Neutral Sn_Cr in Cr4SnSe8 (space group F-43m) (simulation box of 26 atoms) was studied in HSE06 hybrid DFT, where its density of states within about 0.4 eV of the Fermi level equals 0.100 states/eV per atom, its spin polarisation near the Fermi level equals -32.27 %, its net spin moment of the cell equals 20.16 μB and its largest spin moment on one atom equals 3.081 μB.
Ta6OsRu (space group C2/m) was studied in DFT (PBEsol), where its density of states within about 0.4 eV of the Fermi level equals 0.545 states/eV per atom.
Zn_Pd in PdAl5 (space group I4/mcm) (on 1 of 8 sublattice sites) was studied in r2SCAN meta-GGA, where its density of states within about 0.4 eV of the Fermi level equals 0.250 states/eV per atom.
TiIrO4 (space group I4_1md) was studied in MS-PBEl (remark: doubtful: the average over energy may be far from the value at the Fermi level itself, and can even change the other way), where its density of states within about 0.4 eV of the Fermi level equals 0.416 states/eV per atom.